With r2SCAN+rVV10 with HSE06 band edges, we obtain for F on O's site in ZnAs2O4 in P21/c (site 4e at 0.5 0.24 0.69) a (0/+) CTL above the VBM of 3.06 eV, a (0/+) CTL below the CBM of 1.78 eV, a (−/0) CTL above the VBM of 3.47 eV and a (−/0) CTL below the CBM of 1.37 eV.

With r2SCAN+rVV10, we obtain for a (001)-oriented surface of Ba5Sb2OSe in P4/mmm (top layer BaSe, then Ba and, on the other side, top layer Ba, then Sb) a mean surface energy γ of 0.44 J/m² and a mean surface stress (f_xx + f_yy)/2 (tension positive) of 0.9 N/m.

With HSE06, we obtain for a (001)-oriented surface of SrBiS2F in P4/nmm (top layer S, then Bi, from the bulk band edges) an ionisation energy of 5.46 eV.

With r2SCAN with HSE06 band edges, we obtain for O on P's site in CuPt-ordered InGaP2 in R3m (site 3a at 0 0 0.62, in the growth that favours it most) an E_f(q = +1, E_F = E_VBM) of 0.33 eV, an E_f(q = 0, E_F = E_VBM) of 1.50 eV, an E_f(q = -1, E_F = E_VBM) of 2.71 eV and an E_f(q = -2, E_F = E_VBM) of 4.86 eV.

Calculations on the V_O^0 defect in GdFeO3-type SrRuO3 (8d (0.22, 0.53, 0.72), O-rich chemical potentials) with r2SCAN yield an unrelaxed defect formation energy of 4.26 eV and a total magnetic moment change ΔM of 0.0 μ_B.

Calculations on a (01-12)-oriented surface of 9R-BaMnO3 (top layer half a plane of O, then Ba) with r2SCAN+U yield a change in distance of the outermost O atoms from the slab midplane on relaxation of -0.28 angstrom.

Calculations on the (010) surface of K2NaAlP2 in Ibam (ending in K over P) with r2SCAN+rVV10 yield a change in distance of the outermost K atoms from the slab midplane on relaxation of 0.01 angstrom.

With DD-RSH-CAM, we obtain for Se on As's site in PtSi3As2 in P1 (site 1a at 0.44 0.69 0.31) (remark: further charges may be stable) a (0/+) CTL above the VBM of 0.54 eV and a (0/+) CTL below the CBM of 0.00 eV.

With r2SCAN, we obtain for the (001) surface of Ba2Ag3AlSn4 in P-4m2 (ending in Ba over Sn) a workfunction of 1.84 eV.

Calculations on the V_Cr defect in chromatite (CaCrO4) with r2SCAN with HSE06 band edges yield a ZPL position for hole capture by a center of charge 0 of 2.87 eV, a reorganisation energy λ for hole capture by a centre of charge 0 of 1.73 eV, a luminescence band maximum for radiative capture of a hole by the defect with charge 0 of 1.13 eV and an emission FWHM at room temperature for hole capture in charge state 0 of 0.81 eV.

Calculations on a (11-20)-oriented surface of NaNd3GeS7 in P6_3 (top layer Nd, then S) with r2SCAN yield a specific surface energy of 0.89 J/m².

With r2SCAN, we obtain for a (101)-oriented surface of Zr8N5 in P-4m2 (top layer half a plane of Zr, then Zr2N2) a workfunction of 2.90 eV.

Calculations on a (010)-oriented surface of Ba3Zn6Si4TeO20 in C2/m (top layer Zn, then 2 O and, on the other side, top layer Si2O4, then Zn2O2) with r2SCAN yield a mean surface energy γ of 1.24 J/m², an energy of occupied surface states above the valence band maximum of 0.13 eV, an offset of the empty surface band minimum below the bulk CBM of 0.26 eV and a mean surface stress (f_xx + f_yy)/2 (tension positive) of 0.3 N/m.

With r2SCAN with HSE06 band edges, we obtain for interstitial O in BaSr3O4 in Cmmm (in the growth that favours it most) (remark: further charges may be stable) an E_f(q = 0, E_F = E_VBM) of 1.33 eV, an E_f(q = -1, E_F = E_VBM) of 4.12 eV and an E_f(q = -2, E_F = E_VBM) of 6.48 eV.

Calculations on a (10-14)-oriented surface of LaNiP in P6_3/mmc (top layer NiP, then 2 La) with r2SCAN yield a specific surface energy of 1.10 J/m².

With HSE06, we obtain for Sr vacancy in Ba2SrTeO6 in R-3 a (3+/4+) CTL above the VBM of 0.65 eV, a (3+/4+) CTL below the CBM of 4.63 eV, a (2+/3+) CTL above the VBM of 0.83 eV, a (2+/3+) CTL below the CBM of 4.45 eV, a (+/2+) CTL above the VBM of 1.20 eV and a (+/2+) CTL below the CBM of 4.08 eV.

Calculations on the (10-1) surface of KGdGeS4 in P21 (ending in Gd over S) with r2SCAN+rVV10 yield a change in distance of the outermost Gd atoms from the slab midplane on relaxation of -0.44 angstrom.

Calculations on W on Ga's site in wurtzite GaN in P63mc with r2SCAN with HSE06 band edges (remark: further charges may be stable) yield a (2+/3+) CTL above the VBM of 1.50 eV and a (2+/3+) CTL below the CBM of 1.70 eV.

Calculations on the V_Cu defect in CuSbS3 in R-3 with HSE06 yield a (−/0) CTL above the VBM of 0.76 eV and a (−/0) CTL below the CBM of 0.11 eV.

Calculations on the (100) surface of BaPd2Bi2 in P21/m (ending in Pd over BaPdBi) with r2SCAN+rVV10 yield a specific surface energy of 0.87 J/m².

With r2SCAN, we obtain for a (010)-oriented surface of LaPd2Ge in Pnma (top layer Pd, then LaGe) a workfunction of 3.67 eV.

With r2SCAN with HSE06 band edges, we obtain for interstitial H in NH4CsF2 in Pnma (in equilibrium with the phases into which the crystal would decompose) an E_f(q = +1, E_F = E_VBM) of -3.99 eV and an E_f(q = -1, E_F = E_VBM) of 6.71 eV.

Calculations on the F_S defect in Sr3Te2S in I4/mmm with DD-RSH-CAM (remark: further charges may be stable) yield a (0/+) CTL above the VBM of 2.63 eV and a (0/+) CTL below the CBM of 0.40 eV.

With r2SCAN+rVV10, we obtain for a (010)-oriented surface of La6SnP4 in Cmcm (top layer 2 La, then LaSn) a workfunction of 3.18 eV.